We ran HSE on an As vacancy near the interface of Al2O3 on Ga-terminated GaAs(001) (4.7 Å into the GaAs from interface 1, the upper cation-terminated (001) face of GaAs against Al2O3, at a site bonded to 4 Ga) (remark: one site in one model) and found that its total spin magnetic moment (q = +2) is 1 μB, its minimum gallium–gallium separation across the vacancy in the +2 charge state is 4.36 angstrom and its highest Hirshfeld atomic spin density, on Ga, q = +2 is 0.35 μB.
We ran rev-vdW-DF2 on r²SCAN+rVV10 geometries on the system of one Br atom and an unsupported 1H-MoS2 monolayer with one vacant S site in its upper face (where it lands from below) and found that its M_tot (spin) is 1 μB.
We ran HSE on extra H atom at an interstitial site near the amorphous Y2O3/amorphous SiO2 interface (1.3 Å into the amorphous SiO2 from interface 1, bonded to 1 O at charge +1, bonded to 1 Si at charge -1) (remark: one site in one model) and found that its total spin magnetic moment (q = 0) is 1 μB, its atomic charge of H in the intrinsic atomic orbital basis, charge state 0 is 0.01 e and its highest Hirshfeld atomic spin density, on H, q = 0 is 0.67 μB.
We ran HSE on an O vacancy with added H near the interface of Al2O3 on cation-terminated In0.5Ga0.5As(001) (0.1 Å into the In0.5Ga0.5As from interface 1, the upper cation-terminated (001) face of In0.5Ga0.5As against Al2O3) (remark: one site in one model; the passivant doesn't stay bonded at the defect) and found that its total spin magnetic moment (q = 0) is 1 μB, its nearest-neighbour distance of the H atom (H–O), q = 0 is 0.974 angstrom, its atomic charge of H in the intrinsic atomic orbital basis, charge state 0 is 0.36 e and its highest Hirshfeld atomic spin density, on In, q = 0 is 0.36 μB.
When substitutional N on an O site near the amorphous Al2O3/amorphous InGa3Zn2O8 interface (2.5 Å into the amorphous InGa3Zn2O8 from interface 1, at a site bonded to 2 Ga + 2 Zn) is calculated with HSE (remark: one site in one model), the total spin magnetic moment (q = +1) is 0.00 μB, the nearest-neighbour distance of the N atom (N–O), q = +1 is 1.456 angstrom and the atomic charge of N in the intrinsic atomic orbital basis, charge state +1 is -0.65 e.
When a regular Si atom (as a self-trapping site) near the interface of SiO2 on Si(110) (4.4 Å into the amorphous SiO2 from interface 1, at a site bonded to 4 O) is calculated with HSE (remark: one site in one model), the total spin magnetic moment (q = 0) is 0.00 μB.
When substitutional Ti on an Ga site near the amorphous Al2O3/amorphous InGaZnO4 interface (0.5 Å into the amorphous InGaZnO4 from interface 2, at a site bonded to 5 O) is calculated with HSE (remark: one site in one model), the total spin magnetic moment (q = 0) is 1 μB, the nearest-neighbour distance of the Ti atom (Ti–O), q = 0 is 1.880 angstrom, the atomic charge of Ti in the intrinsic atomic orbital basis, charge state 0 is 1.40 e and the highest Hirshfeld atomic spin density, on Ti, q = 0 is 0.86 μB.
When extra O atom at an interstitial site near the amorphous Al2O3/amorphous In3GaZn2O8 interface (1.4 Å into the amorphous Al2O3 from interface 2, bonded to 1 Al + 2 O at charge +2, bonded to 3 Al + 1 In at charge -2) is calculated with HSE (remark: one site in one model), the total spin magnetic moment (q = -2) is 0.00 μB, the nearest-neighbour distance of the O atom (O–Al), q = -2 is 1.992 angstrom and the atomic charge of O in the intrinsic atomic orbital basis, charge state -2 is -0.84 e.
When one Br atom on freestanding h-BN monolayer with a 4-atom nanopore (one B and its 3 nearest neighbours missing) (where it lands) is calculated with HSE06-D3(BJ) on r²SCAN+rVV10 geometries, the M_tot (spin) is 1 μB and the calculated Γ-point energy gap Eg in a supercell with 68 sheet atoms is 2.53 eV.
When O on Se's site beside O on Se's site across the layer in free-standing monolayer 2H-MoSe2 is calculated with HSE (remark: such sites, shapes and spins missed their lab check), the M_tot (spin only, q = 0) is 0.0 μB and the M_tot (spin only, q = -1) is 1 μB.
When a Si dangling bond (backed by two Si and one Ge) with As in place of the Si near the interface of SiO2 on Si0.5Ge0.5(001) strained to Si (0.8 Å into the Si0.5Ge0.5 from interface 2) is calculated with HSE (remark: one site in one model), the total spin magnetic moment (q = 0) is 0.00 μB, the nearest-neighbour distance of the As atom (As–Si), q = 0 is 2.429 angstrom and the atomic charge of As in the intrinsic atomic orbital basis, charge state 0 is -0.14 e.
When the Si_2Ge≡Ge• dangling bond with added Cl, near the SiO2/relaxed Si0.25Ge0.75(001) interface (1.4 Å into the Si0.25Ge0.75 from interface 1) is calculated with HSE (remark: one site in one model), the total spin magnetic moment (q = 0) is 0.00 μB, the nearest-neighbour distance of the Cl atom (Cl–Ge), q = 0 is 2.197 angstrom and the atomic charge of Cl in the intrinsic atomic orbital basis, charge state 0 is -0.29 e.
We ran HSE06-D3(BJ) on r²SCAN+rVV10 geometries on one F atom on free-standing monolayer 1H-WSe2 with one Se vacancy in the upper face (at the transition state for passing through) (remark: bonds of the sheet break open) and found that its M_tot (spin) is 1 μB and its calculated Γ-point energy gap Eg in a supercell with 80 sheet atoms is 1.25 eV.
When an O vacancy with added H near the interface of SiO2 on the polar faces of GaN (2.5 Å into the amorphous SiO2 from interface 1, the Ga face, (0001), of GaN against SiO2) is calculated with HSE (remark: one site in one model; the passivant doesn't stay bonded at the defect), the total spin magnetic moment (q = -1) is 0.00 μB, the nearest-neighbour distance of the H atom (H–Ga), q = -1 is 1.534 angstrom and the atomic charge of H in the intrinsic atomic orbital basis, charge state -1 is -0.13 e.
When a V_O–H complex near the Al2SiO5/GaN(0001) interface (0.8 Å into the amorphous Al2SiO5 from interface 1, the Ga face, (0001), of GaN against Al2SiO5) is calculated with HSE (remark: one site in one model; the passivant doesn't stay bonded at the defect), the total spin magnetic moment (q = +3) is 0.00 μB, the nearest-neighbour distance of the H atom (H–O), q = +3 is 0.980 angstrom and the atomic charge of H in the intrinsic atomic orbital basis, charge state +3 is 0.40 e.
We ran HSE on interstitial C near the interface between nitrided SiO2 and the polar faces of 4H-SiC (1.2 Å into the amorphous SiO2 from interface 1, the Si face, (0001), of 4H-SiC against nitrided SiO2, bonded to 1 C + 1 H at charge +2, bonded to 1 C + 1 H + 2 Si at charge -2) (remark: one site in one model; the defect moves or rebonds away from this site) and found that its total spin magnetic moment (q = 0) is 0.00 μB, its nearest-neighbour distance of the C atom (C–H), q = 0 is 1.088 angstrom and its atomic charge of C in the intrinsic atomic orbital basis, charge state 0 is -0.36 e.